triclinic MgCr2F12 (P-1) by r2SCAN+U+rVV10 => average volume per atom 11.7 A^3/atom
trigonal Ac3Ga2CrO9 (P-3m1) by r2SCAN+U => average volume per atom 12.3 A^3/atom
monoclinic BaZr3Se6 (P2_1/m) by r2SCAN+rVV10 => average volume per atom 25.6 A^3/atom
tetragonal In8Ga (I4/mmm) by r2SCAN => average volume per atom 25.3 A^3/atom
rhombohedral CsBe2MoF8 (R-3) by r2SCAN+U => average volume per atom 15.4 A^3/atom
Sc8NiIn3 (P63mc) by r2SCAN => average volume per atom 22.1 A^3/atom
monoclinic C16H14OS (Pc) by r2SCAN+rVV10 => average volume per atom 9.5 A^3/atom
orthorhombic Ta4VW3 (Pmmm) by r2SCAN => average volume per atom 16.7 A^3/atom
rhombohedral Ba2MnTiO6 (R-3m) by r2SCAN+U => average volume per atom 13.0 A^3/atom
WPt2Si3 (Pmc21) by r2SCAN => average volume per atom 14.7 A^3/atom
orthorhombic La3CAs (Cmcm) by r2SCAN+rVV10 => average volume per atom 25.4 A^3/atom
orthorhombic BaSrPdAu (Amm2) by r2SCAN => average volume per atom 30.3 A^3/atom
tetragonal HfZr2Ni4Bi2Sb2 (I-42m) by r2SCAN => average volume per atom 20.7 A^3/atom
monoclinic HfRuGa2 (P2_1/m) by r2SCAN => average volume per atom 16.2 A^3/atom
rhombohedral Sc4PdPt2Ag (R-3m) by r2SCAN => average volume per atom 18.2 A^3/atom
FeNi5Al2 (Pbam) by r2SCAN => average volume per atom 11.2 A^3/atom
orthorhombic KCuZrTeSe2 (Cmcm) by r2SCAN+rVV10 => average volume per atom 26.3 A^3/atom
tetragonal Sr8Sb5Br (I-4) by r2SCAN+rVV10 => average volume per atom 35.0 A^3/atom
rhombohedral SrCaNI (R3m) by r2SCAN+rVV10 => average volume per atom 24.4 A^3/atom
ScPt2Ga (I4/mmm) by r2SCAN => average volume per atom 15.8 A^3/atom
monoclinic ordered ScHf2.5Zr2.5 (C2/m) by r2SCAN => average volume per atom 23.0 A^3/atom
monoclinic Ag8ZnAl4 (C2/m) by r2SCAN => average volume per atom 16.3 A^3/atom
hexagonal VCoGa (P-62m) by r2SCAN => average volume per atom 12.3 A^3/atom
SrNi6In6 (Immm) by r2SCAN => average volume per atom 16.8 A^3/atom